Formula, Symmetry, System, Method, Remark, Pb Bader charge [e], Nearest Pb–Rh separation [angstrom], Length increase ΔL perpendicular to the sheet [angstrom]
Rh, Fm-3m, "(111) cleavage through a layer of substitutional Pb on Rh sites, 1 Pb per 4 primitive in-plane unit cells (planar density 4.0 × 10¹⁴ cm⁻²), electrically neutral cell, fracture plane between layers 2.19 Å apart, Pb inside the crystal before fracture", DFT-r2SCAN, r2SCAN probably overstates the clean faces' magnetism, 0.66, 2.687, 0.20